DFT results

| compound | space group | functional | polycrystalline longitudinal sound velocity [km s⁻¹] | transverse sound velocity vt of the polycrystalline aggregate [km s⁻¹] | Debye temperature from elastic wave velocities [K] |
|---|---|---|---|---|---|
| STiZr₃ | Pm3̄m | MACE-MPA-0 (machine-learned potential) | 5.487 | 2.685 | 318.0 |